Crystal; Theory; Remark; Result
gas-phase ligand-exchange reaction PtH3F3 + BH3 → PtH4F2 + BH2F; ωB97X-D3(BJ); "a species has a lower, rearranged form; a species is a high-lying triplet, not what would really form"; "Pt-H distance (new bond in the first product) 1.61 Å; Pt-H Mayer bond order (new bond in the first product) 0.74; Hirshfeld charge on the Pt in the first product 0.53 e"
gas-phase ligand exchange PtH2(CH3)Cp + SiH4 → PtH3Cp + SiH3CH3; ωB97X-D3(BJ); -; "Pt-H distance (new bond in the first product) 1.55 Å; Pt-H Mayer bond order (new bond in the first product) 0.88; Hirshfeld charge on the Pt in the first product 0.25 e; Si-C distance (new bond in the second product) 1.87 Å; Si-C Mayer bond order (new bond in the second product) 1.10; Hirshfeld charge on the Si in the second product 0.31 e"